1. amorphous-phase InGaZnO4, O atom (neighbours Ga at 1.93 Å (which has 5 O), Ga at 2.09 Å (5 O), In at 2.14 Å (5 O); H at 1.77 Å; 1.78 Å from the defect) at an O vacancy holding one H (charge 0; as H on metal; the missing O was bonded to 1 In, 1 Ga and 1 Zn; nearest metals Ga at 1.6 Å, In at 1.8 Å, Ga at 2.6 Å, Ga at 3.5 Å and Ga at 3.6 Å): DFT (r2SCAN) (remark: not checked against measurements; a learned potential made the glass; the structure isn't a minimum in HSE06; this form is never the stable one in HSE06) isotropic ¹⁷O hyperfine constant a_iso -35.9 MHz, principal ¹⁷O hyperfine coupling constant of smallest magnitude -24.7 MHz, oxygen-17 principal hyperfine parameter A of intermediate magnitude -24.9 MHz, principal ¹⁷O HFCC (largest in magnitude) -58.1 MHz